{"formula": "BaScCuSe3", "sg": "Cmcm, #63", "case": "Cu-site Pb, doped with 16.7% lead", "xc": "DFT (r2SCAN)", "cell length a [angstrom]": 4.166, "lattice parameter b [angstrom]": 14.06, "c-axis lattice parameter [angstrom]": 10.27, "average bond length at the dopant site (4 nearest neighbors) [angstrom]": 2.788, "ΔV_atom/V_atom [%]": 3.772}